First-principles data

With r2SCAN+rVV10, we obtain for Ba2PBr (space group R-3m, no. 166) a formation energy of -1.85 eV per atom.
Calculations on NaCuH3 (space group I4/mcm) with r2SCAN meta-GGA yield a formation energy of -0.08 eV per atom.
With r2SCAN meta-GGA, we obtain for Sr2AgBiS4 (space group Cmmm) a formation energy of -1.37 eV per atom.
Calculations on CaTa2H6 (space group I4/mmm) with r2SCAN meta-GGA yield a formation energy of -0.32 eV per atom.